DFT results

We ran PBE on a (010)-oriented TiSiO4 surface (Cmmm, orthorhombic) (t_film = 6.2 Å) and found that its computed band gap is 1.49 eV. When Ga2S2Se (Cc, monoclinic) is calculated with GW (G₀W₀@PBEsol), the computed band gap is 2.14 eV. When neutral Va_Al (site 2 of 4) in GaAl2N3 (P3m1, trigonal) (48-atom supercell, elemental reference states) is calculated with PET-OMat-S (machine-learned potential), the defect formation energy is 8.59 eV. We ran PET-OMAD-S (machine-learned potential) on 3R-TaS2 (R3m) (remark: doubtful: it includes the strain energy of another functional's geometry) and found that its E_form is -1.12 eV atom⁻¹. Measurements on TaS2 (hexagonal) find a formation enthalpy of -354 kJ/mol (298 K).